Simulation summary

* ordered TiIrCuGa₀.₅Al₀.₅ (P4̄m2, No. 115): r2SCAN average volume of titanium atoms by Bader partitioning 9.2 Å³, average volume of iridium atoms by Bader partitioning 24.1 Å³, average volume of copper atoms by Bader partitioning 13.2 Å³, average volume of gallium atoms by Bader partitioning 12.5 Å³, average volume of aluminum atoms by Bader partitioning 6.0 Å³
* melilite-type Na₂LiBe₂F₇: r2SCAN average volume of sodium atoms by Bader partitioning 8.7 Å³, average volume of lithium atoms by Bader partitioning 2.8 Å³, average volume of beryllium atoms by Bader partitioning 1.3 Å³, average volume of fluorine atoms by Bader partitioning 16.2 Å³